BiSbI6, nanosheet
functional: DFT-PBEsol
highest zone-center phonon frequency of the computed cell: 166.8 1/cm

hexagonal WC
functional: r2SCAN+rVV10
mean density of states in a window of roughly ±0.4 eV centred on E_F: 0.144 states/eV per atom

Nb2WV3C3 (R3)
functional: DFT-PBEsol
remark: doubtful: the average over energy may be far from the value at the Fermi level itself, and can even change the other way
mean density of states in a window of roughly ±0.4 eV centred on E_F: 0.509 states/eV per atom

Au2P3 (C2/m), Cd substituting for Au (2-fold site), 1 in 12
functional: WC
remark: doubtful: it includes the strain energy of another functional's geometry
substitution energy: 0.52 eV